Computed values

3C-SiC [F-43m], P on Si's site, 3C polytype, charge +1, Td symmetry, atom: the defect's P, with 4 C as neighbours; DFT-r2SCAN; Einstein wavenumber ν̃_E in the stiffest direction with the remaining atoms held fixed: 516 cm-1; single-atom vibrational frequency along the axis of intermediate stiffness with all other atoms frozen: 515 cm-1; ν̃_E (softest axis, all other atoms fixed): 514 cm-1